{"compound": "monoclinic GaSeBr", "space_group": "P21/m, monoclinic", "method": "rVV10", "lowest zone-center optical phonon frequency (negative if imaginary) [cm^-1]": 44.79}
{"compound": "tetragonal AgZnAsO4", "space_group": "I-4, tetragonal", "system": "(001) biaxial strain, ε_∥ = +1.5%, ε_⊥ = 0", "method": "r²SCAN", "lowest zone-center optical phonon frequency (negative if imaginary) [cm^-1]": 49.97, "relative permittivity ε_r (electronic contribution, averaged over directions)": 3.407, "directionally averaged long-wavelength refractive index": 1.846, "birefringence Δn (n_e − n_o)": -0.065}
{"compound": "tetragonal LiBTiO4", "space_group": "I-4, tetragonal", "method": "PET-OMat-S (machine-learned potential)", "lowest zone-center optical phonon frequency (negative if imaginary) [cm^-1]": 205.9, "lattice thermal conductivity at 300 K, averaged over x, y and z [W/mK]": 5.600, "κ_ph(300 K) perpendicular to the c axis [W/mK]": 5.698, "lattice contribution to the c-axis thermal conductivity at 300 K [W/mK]": 5.402, "isotopically pure lattice thermal conductivity κ_pure at 300 K, averaged over x, y and z [W/mK]": 5.657}
{"compound": "tetragonal PtCu4", "space_group": "I4/m, tetragonal", "method": "PET-OMAD-S (machine-learned potential)", "lowest zone-center optical phonon frequency (negative if imaginary) [cm^-1]": 130.3}